r2SCAN run on PtZnSi4N4 [P42/mcm] finished: electron effective mass m* = 1.44 mₑ
r2SCAN+rVV10 run on K3RbCl4F4 [Amm2] finished: electron effective mass m* = 1.62 mₑ
rev-vdW-DF2 run on ScHBrI [R3m] finished: electron effective mass m* = 1.14 mₑ
PBEsol run on Sr2ThLi2S5 [C2/m] finished: electron effective mass m* = 0.55 mₑ
LDA run on AsSb3STe5 [R3m] (remark: doubtful: the gap is so narrow that the bands may be inverted) finished: electron effective mass m* = 0.10 mₑ
r2SCAN+D3(BJ)-ATM run on Ba2ZnCd3O6 [C2] finished: electron effective mass m* = 0.28 mₑ
PBEsol run on CsBiF4 [P4/mmm] finished: electron effective mass m* = 0.50 mₑ
PBEsol run on AlGa3O4 [P1] finished: electron effective mass m* = 0.28 mₑ